An ordered monolayer of the carboxylic acid C3H6O2 (R-COOH → RCOO* + ½ H2, R = ethyl) on clean TiN(100) surface (surface density 3.2 molecules per nm², 2 in each cell) was studied in r2SCAN+rVV10 on rev-vdW-DF2 geometries (remark: this kind of calculation missed its lab check; such changes were mostly too negative), where its change in work function on coating equals 0.14 eV. Within CCSD(T)//PBE0-D3(BJ), the gas-phase reaction YCl3(C2H4) → YCl3 + C2H4 (remark: not checked against measurements) is found to have a bond dissociation enthalpy at 298 K of 77.6 kJ/mol. Within transition-state theory on r2SCAN+rVV10, (benzene)(1,3-cyclohexadiene)ruthenium adsorbed on a full inhibitor layer of acetic acid (bound by AcOH + OH* → C2H3O2* + H2O; 0.7 per nm²) on methylated a-SiO₂ slab modeling SiOCH, bearing 2.8 Si-CH₃ groups and 1.4 OH groups per nm² (1.45 nm² supercell) (remark: not checked against measurements; one patch of a glass that a learned potential made; the slab may have a lower form; with estimated vibrations) is found to have a log10 of the rate constant of molecular desorption in s⁻¹ (150 °C) of 12.0. Within r2SCAN+rVV10//rev-vdW-DF2, the reaction cyclo[CCCHCH(O)CHCH]* → CCHCH(O)CHCHC* on Ru(10-15) (remark: the same calculation in rev-vdW-DF2 missed its lab check) is found to have an activation barrier from the adsorbed reactant of 0.81 eV. A B–Si defect pair (B_Si–Si_N) in beta-Si₃N₄ (most stable configuration of each charge state) was studied in DD-r2SCAN (remark: the supercell may bias an open shell's anisotropy; not checked against measurements), where its lowest principal value of the elastic dipole (positive if it expands the crystal) (charge +1, Fermi level at the valence band top) equals -11.8 eV, its middle principal value of the elastic dipole (positive if it expands the crystal) (charge +1, Fermi level at the valence band top) equals 19.0 eV and its highest principal value of the elastic dipole (positive if it expands the crystal) (charge +1, Fermi level at the valence band top) equals 22.8 eV. Within rev-vdW-DF2, interstitial O in the subsurface of Ni/Si-terminated NiSi(111) (axes b < a < c, the most weakly bound atom of an adsorbed layer of 5.2 O atoms/nm² (4 per cell), with the others left on the surface, most stable site 2.15 to 4.3 Å deep) (remark: this method missed its lab check on pure metals; the layer reconstructs the surface, and other reconstructions may be lower) is found to have an energy relative to O on the surface of 2.34 eV. Co3/Mo(110) (lowest-energy flat-lying configuration) was studied in r2SCAN+rVV10 (remark: its magnetic state differs between methods), where its shortest Co-Co distance within the cluster equals 2.45 Å, its shortest distance to a surface Mo atom equals 2.41 Å, its net Bader charge on the cluster equals -0.63 e, its net Hirshfeld spin moment on the cluster equals 5.7 μB and its adhesion energy against the free cluster frozen in this shape (positive if bound) equals 9.62 eV. Within r2SCAN, Cu on the Hf site (Cu_Hf) in monoclinic HfO₂ is found to have a distance from the Cu atom to its nearest neighbour, O (charge -3) of 1.92 Å and a displacement of the Cu atom from the lattice site (charge -3) of 0.94 Å. Within r2SCAN, an In atom (bonded to 4 O and 1 H; to 5 O without the defect; 2.00 Å from the defect) at an O vacancy holding one H (charge +1; as H on metal; the missing O was bonded to 2 In and 1 Zn; nearest metals In at 2.0 Å, In at 2.2 Å, Zn at 2.6 Å, Ga at 3.4 Å and Ga at 3.6 Å) in a-InGaZnO₄ (remark: not checked against measurements; a learned potential made the glass; includes a lasting rearrangement of the glass; without the cell's charged background, about 0.2 eV higher per unit of positive charge; with the core hole its sign may differ) is found to have an initial-state In 1s binding-energy shift (relative to its element's mean in the defect-free film) of 0.34 eV and an initial-state In 1s binding-energy shift (relative to the same atom without the defect) of 0.57 eV. Within harmonic transition-state theory on optB88-vdW//rev-vdW-DF2, TaBr₅(a) → TaBr₄(a) + Br(a) on the Al-terminated (110) face of Al₃Ta (remark: the same calculation in rev-vdW-DF2 missed its lab check on barriers; the program warned about an electronic state) is found to have a log10 of the forward rate constant in s⁻¹ (200 °C) of 10.7, a log10 of the forward rate constant in s⁻¹ (300 °C) of 11.0, a log10 of the forward rate constant in s⁻¹ (400 °C) of 11.2, a log10 of the backward rate constant in s⁻¹ (300 °C, per site at unit coverages) of 0.4 and a log10 of the reaction probability per collision from the gas (300 °C) of 0.0. one Ir atom on free-standing nanoporous graphene with a pore made by removing one carbon hexagon, its 6 rim atoms replaced by O was studied in HSE06+rVV10 on r2SCAN+rVV10 geometries (remark: the same calculation in r2SCAN+rVV10 missed its lab check; a lower state that displaces an atom of the sheet isn't counted), where its binding energy (at its deepest site, against the free atom, positive if bound) equals 1.87 eV and its energy relative to an adatom on the pristine sheet (at its deepest site) equals -0.70 eV. Within ωB97M-V//ωB97X-D3(BJ), gaseous Si(vinyl)⁻ (triplet, anion of: vinylsilicon) (remark: the singlet is spin-contaminated, so the true gap is probably about twice this) is found to have an electronic energy of the singlet relative to the triplet of 0.23 eV. The reaction Ru(tmm)(CO)3 → Ru(tmm)(CO)2* + CO (Ru(tmm)(CO)3 = tricarbonyl(trimethylenemethane)ruthenium) on Si₀.₅Ge₀.₅(100)(2×1) at 1 ML H coverage (one H on each dimer atom) (1.22 nm² supercell) was studied in rev-vdW-DF2//r2SCAN+rVV10 (remark: r2SCAN+rVV10 missed its lab check on barriers; one random arrangement of the alloy), where its activation barrier (from the adsorbed state) equals 1.66 eV and its transition-state energy (relative to the separated reactants) equals 1.28 eV. the gas-phase TS for protolytic formation of SiCl₃NHC(CH₃)₃ from SiCl₄ and (CH₃)₃CNH₂ with release of HCl (along the singlet reaction coordinate) was studied in ωB97X-D3(BJ), where its magnitude of the imaginary frequency equals 168 cm-1 and its total Hirshfeld charge on the first reactant's atoms equals -0.33 e. Ba on the Mg site (Ba_Mg) in MgAl₂O₄ spinel in Fd3̄m, #227 was studied in HSE06 (remark: a charge may not be stable; the carriers may be the host's own; the host's gap may be too narrow), where its transition level above valence band (+2/+1) equals 0.77 eV and its transition level below conduction band (+2/+1) equals 6.42 eV. the reaction MoCp2(NH)* → MoCp(NH)* + (Cp)* on Mo/N-terminated β-Mo2N(001) was studied in RPBE//rev-vdW-DF2 (remark: this method puts whole depositions too far uphill; the program warned about an electronic state), where its reaction energy (each species adsorbed separately) equals -1.03 eV. Within r2SCAN, Br on the O site (Br_O) in alpha-Al₂O₃ in R3̄c, #167 (M_tot = 1 μ_B at q = 0, M_tot = 0 μ_B at q = -1) (remark: one charge is never the lowest (negative U)) is found to have a mass-weighted displacement ΔQ between the charge states (0/-1) of 1.73 amu^½ Å and a largest displacement of an atom between the charge states (0/-1) of 0.18 Å. An ordered monolayer of the alcohol C8H18O (R-OH → RO* + ½ H2, R = octyl) on pristine Co(0001) was studied in r2SCAN+rVV10 on rev-vdW-DF2 geometries (remark: this kind of calculation missed its lab check), where its packing density with the lowest energy per molecule (out of 3.81, 4.76 and 5.44) equals 3.81 molecules/nm². Within PBEsol, Cu on the Al site (Cu_Al) in Ru₂Al₃ in I4/mmm, #139 (crystallographic Al site with multiplicity 4 and Wyckoff letter e) (remark: not checked against measurements) is found to have a formation energy relative to that of Cu's most stable site (extreme Ru-rich limit, where a native defect costs no energy) of 0.00 eV, a formation energy relative to that of Cu's most stable site (extreme Al-rich limit, where a native defect costs no energy) of 1.96 eV and a formation energy relative to that of Cu's most stable site (chemical potentials midway between their two extremes) of 0.14 eV. Within harmonic transition-state theory on rev-vdW-DF2, the elementary step RhCl(PF₃)₂* + H* → Rh(PF₃)₂* + HCl* on Rh(211) (remark: this method missed its lab check on barriers; a bond is so stretched that an adsorbate may be little more than its pieces; freeing the products takes more than this barrier; the barrier may be far too high, as the path may not begin at the reactant's lowest pose; probably too high; only an estimate, as no saddle converged; a reactant or product has no intact minimum) is found to have a log10 of the forward rate constant in s⁻¹ (200 °C, per site at unit coverages) of 1.2, a log10 of the forward rate constant in s⁻¹ (300 °C, per site at unit coverages) of 3.6 and a log10 of the forward rate constant in s⁻¹ (400 °C, per site at unit coverages) of 5.3. Within HSE06-D3(BJ)//r2SCAN+rVV10, the etch step (*Si)2(*SiCl)GeCl → the surface without it + GeCl2(g) (GeCl2 leaving, with its neighbour's Cl; Ge in place of the reacting Si atom) on Si(100)(2×1)-Cl, one Cl atop each dimer atom (1.18 nm² surface cell) (remark: not checked against measurements) is found to have a reaction energy (to the separated products, at the best site found) of 5.26 eV. A C atom (bonded to 3 H and N; one of 4 alike) of gaseous bis(1-dimethylamino-2-methyl-2-propoxo)tin (Sn(dmamp)2) (free molecule) was studied in r2SCAN+rVV10, where its shortest bond length C-H equals 1.08 Å, its longest bond length C-H equals 1.10 Å and its bond length C-N equals 1.47 Å. Fe on the Si site (Fe_Si) in 4H-SiC (4H polytype, charge 0, spin 2, on the hexagonal site of Si, about Cs symmetry, nucleus: Si with 4 C at 1.87 to 1.89 Å, 3.1 Å from the atom with the most spin, mean of 4 alike) was studied in HSE06, where its net spin on the atom (in its Voronoi cell) equals 0.020 electrons, its net s spin on the atom (in its PAW sphere) equals 0.004 electrons, its net p spin on the atom (in its PAW sphere) equals 0.008 electrons and its net d spin on the atom (in its PAW sphere) equals 0.002 electrons. Within RPBE on r2SCAN geometries, Tiᵢ migration in MoSi₂ in I4/mmm, #139 (remark: not checked against measurements; may not be converged with the cell's size) is found to have a solution energy at the highest saddle (against bulk Ti) of 6.66 eV. Within ωB97X-D3(BJ), gaseous InI2⁺ (singlet, cation of: indium diiodide) is found to have a In-I distance (center to ligand) of 2.504 Å and a I-In-I angle of 180 degrees. Si-N bond scission by aqueous H₃PO₄ in Si(NH₂)₂(OH)-NH₂ (a model cluster for Si3N4) (3 additional explicit H₂O, etchant at 1 mol L⁻¹, associative reaction path) was studied in ωB97M-V/SMD//B3LYP-D4 (remark: this method missed its lab check), where its Gibbs energy of the reactant complex relative to the separated reactants (25 °C) equals -10.4 kJ/mol, its Gibbs energy of the first transition state relative to the separated reactants (Si-O forms and H transfer, 25 °C) equals 5.1 kJ/mol, its Gibbs energy of the first intermediate relative to the separated reactants (adduct, 25 °C) equals -73.4 kJ/mol, its Gibbs energy of the second intermediate relative to the separated reactants (adduct, 25 °C) equals -73.7 kJ/mol, its Gibbs energy of the second transition state relative to the separated reactants (Si-N breaks, 25 °C) equals -31.4 kJ/mol and its Gibbs energy of the product complex relative to the separated reactants (25 °C) equals -73.5 kJ/mol. Ge on N's site in wurtzite AlN in P63mc (charge +1, spin 1, about Cs symmetry, nucleus: Ge with 4 Al at 2.28 to 2.42 Å, part of the defect and with the most spin) was studied in HSE06 (remark: the isotropic part lacks core polarization), where its principal ⁷³Ge hyperfine value (smallest in size) equals -6.61 MHz, its principal ⁷³Ge hyperfine value (middle in size) equals -7.93 MHz and its principal ⁷³Ge hyperfine value (largest in size) equals 41.9 MHz. antipolar Pbca-HfO₂ with 12.5% Si on the cation sublattice and sequential dopant filling of adjacent (010) cation planes (indexed in the polar cell) (fully relaxed Hf₂₈Si₄O₆₄ supercell) was studied in LDA (remark: not checked against measurements), where its shortest edge of the pseudocubic cell equals 4.889 Å, its middle edge of the pseudocubic cell equals 4.999 Å and its longest edge of the pseudocubic cell equals 5.122 Å. an isolated system of one neutral cobalt atom and one neutral cadmium atom (spin treatment: unrestricted, state: lowest found) was studied in scalar-relativistic r2SCAN, where its net number of unpaired spins (0.3 Å apart) equals 1, its net number of unpaired spins (0.35 Å apart) equals 1, its net number of unpaired spins (0.4 Å apart) equals 1, its net number of unpaired spins (0.45 Å apart) equals 3, its net number of unpaired spins (0.5 Å apart) equals 1 and its net number of unpaired spins (0.6 Å apart) equals 1. Within TASK, vacant O site near the boundary between non-crystalline Al₂O₃ and non-crystalline In₃GaZn₂O₈ (distance to interface 2 = 0.4 Å, in a-Al₂O₃, nearest neighbors 2 × Al, 2 × Zn) (remark: one site in one model; shallow levels aren't counted; a lower structure may be missing) is found to have a stable charge across the gap of amorphous In3GaZn2O8 of 2 e. Within r2SCAN+rVV10, a wurtzite-type Al₀.₆₇Sc₀.₃₃N(0001) capacitor with Si-terminated CoSi₂(111) electrodes at zero bias (8 cation planes thick, ordered alloy with zigzag chains of the rarer cation, fluorite-type CoSi2 strained to fit the film, abrupt single-domain model, planes counted from the interface that the polarization points away from) (remark: not checked against measurements; an electrode reconstructed) is found to have an out-of-plane polar cation-anion offset in cation plane 7 of 0.50 Å and an out-of-plane polar cation-anion offset in cation plane 8 of 0.55 Å. Within r2SCAN+rVV10//rev-vdW-DF2, CH₄* dissociation to CH₃* + H* on I/Ir(111) with 5.8 I atoms/nm² (surface cell area 1.03 nm²) (remark: not checked against measurements) is found to have a reaction energy (each species adsorbed separately) of -0.07 eV.